crystal & symmetry & system & functional & remark & result \\
\hline
β-trisilicon tetranitride & - & Sc on the Si site, 1E20 defects/cc, defect charge -1, free-carrier scattering off & HSE06 (partly with r2SCAN force constants) + T-matrix and Boltzmann transport & the same calculation in r2SCAN missed its lab check on dopants that give free carriers; the defect's scattering is probably a little low; this method makes the pure crystal's conductivity far too high & average defect scattering rate of 2 THz phonons from the force-constant difference alone 1.3 ns⁻¹; average defect scattering rate of 3 THz phonons from the force-constant difference alone 18 ns⁻¹; average defect scattering rate of 4 THz phonons from the force-constant difference alone 37 ns⁻¹; average defect scattering rate of 6 THz phonons from the force-constant difference alone 200 ns⁻¹; average defect scattering rate of 8 THz phonons from the force-constant difference alone 170 ns⁻¹; average defect scattering rate of 12 THz phonons from the force-constant difference alone 110 ns⁻¹ \\
alpha-tin(II) oxide & - & Ge on the Sn site, each chemical potential set to the energy per atom of the pure element & HSE06 hybrid DFT & an unsure finite-size correction; not checked against measurements & defect formation energy E^f for a mid-gap Fermi level 0.47 eV; ground-state defect charge for EF − EV = Eg/2 0.00 e; formation energy at the VBM for charge state 0 0.47 eV \\
zinc-blende GeSi & F-43m & P at an interstitial site, ordered structure, +1 charge state, defect concentration 1×10²⁰ cm⁻³, electron-phonon scattering neglected & PBEsol (partly with r2SCAN force constants) + T-matrix and Boltzmann transport & the same calculation in r2SCAN missed its lab check on dopants that give free carriers; from a small supercell, whose images affect the defect strongly; the real, disordered material conducts heat much less well; the force constants are rough & κ_lat(200 K) 73.8 W/m·K; κ_lat(400 K) 37.8 W/m·K; κ_lat(600 K) 26.7 W/m·K \\
α-aluminum(III) oxide & - & vacancy on the O sublattice, charge -1, spin 1/2, about C1 symmetry, nucleus: O with 4 Al at 1.82 to 1.97 Å, 1.89 Å from the atom with the most spin & r2SCAN on HSE06 geometries & this charge is never the stable one; in a test radical the isotropic part was over 25% off the all-electron value & a_iso(¹⁷O) -60.4 MHz; ¹⁷O dipolar hyperfine coupling T (A∥ = a_iso + 2T) -5.22 MHz \\
a-In–Ga–Zn–O with cation ratio In:Ga:Zn = 3:1:1 & - & In atom (bonded to 6 O; to 5 O without the defect; 2.70 Å from the defect) at interstitial H (charge -1; as H on metal; nearest metals Zn at 1.6 Å, Zn at 1.7 Å, In at 2.6 Å, In at 2.7 Å and In at 3.5 Å) & LAK on r2SCAN geometries & such values missed their lab check, which had only other elements; a learned potential made the glass; usually not the lowest form at this charge; includes a lasting rearrangement of the glass & indium-115 quadrupolar coupling C_Q -263 MHz \\
Re2Al & I4/mmm & hop of a host Re atom into an adjacent Re vacancy, d = 2.98 Å, Δ(x, y, z) = (-1, 0, 0) in fractional coordinates & r2SCAN + a wind-force scattering model & this method missed its lab check; its sign is often wrong in transition metals & electron-wind parameter K = ρZ_wind for I ∥ jump vector, counted negative when the wind drives the atom along the electron flow -147 micro-ohm cm \\
gas-phase dissociative ionization e⁻ + Hf(SiH3)(OMe)3 → Hf(OMe)3⁺ + SiH3 + 2 e⁻ & - & - & ωB97M-V//ωB97X-D3(BJ) & not checked against measurements & thermodynamic threshold energy at 0 K 8.90 eV \\
low-density amorphous InGaZnO4 (4.75 g/cm³) & - & Ga atom (bonded to 4 O; 3.20 Å from the defect) at an O vacancy holding one H (charge -1; as H on metal; the missing O was bonded to 1 In, 1 Ga and 1 Zn; nearest metals Zn at 1.6 Å, Ga at 2.0 Å, In at 2.5 Å, Ga at 3.2 Å and Zn at 3.7 Å) & r2SCAN meta-GGA & not checked against measurements; a learned potential made the glass; metals trap two of the electrons, and in HSE06 such forms are almost never as stable as charge +1; without the cell's charged background, about 0.2 eV higher per unit of positive charge; with the core hole its sign may differ & initial-state chemical shift of the Ga 1s binding energy from its mean in the defect-free film 0.06 eV; initial-state Ga 1s core-level shift (CLS) from the same atom's binding energy in the pristine structure -0.41 eV \\